Computed values

Within r2SCAN+rVV10, the band of the symmetric C-H stretch of CH3 bonded to N (2 modes per cell) at the reacting site before the step O-H* + (O)2Hf(NEtMe)2* → (O)3Hf(NEtMe)* + HNEtMe (earlier: Hf(NEtMe)4 binds at O-H and loses NEtMe as HNEtMe, then the grafted group loses NEtMe as HNEtMe to another O-H) on a-SiO$_{2}$ terminated by OH at an areal density of 4.1 nm⁻² (cell area 1.5 nm²) (remark: such values missed their lab check in r2SCAN+rVV10; one small patch, and a learned potential made the glass) is found to have a lowest harmonic normal-mode frequency within the band of 2950 cm-1, a maximum harmonic wavenumber among the band's modes of 2971 cm-1, a harmonic vibrational frequency for an electric field normal to the surface of 2950 cm-1 and a harmonic IR band position for light polarized parallel to the surface of 2966 cm-1.